Computed values

## low-density a-InGaZnO₄ (ρ = 5.24 g/cm³), O atom (bonded to 2 In and 2 Zn; to 2 In and 1 Zn without the defect; 3.52 Å from the defect) at an O vacancy (charge +2; the missing O was bonded to 3 In and 1 Zn; nearest metals In at 2.4 Å, In at 2.6 Å, Zn at 2.8 Å, In at 3.2 Å and Zn at 3.3 Å)
LAK on r²SCAN geometries results
remark: such values missed their lab check; a learned potential made the glass; includes a lasting rearrangement of the glass
quadrupole coupling C_Q of ¹⁷O: -1.82 MHz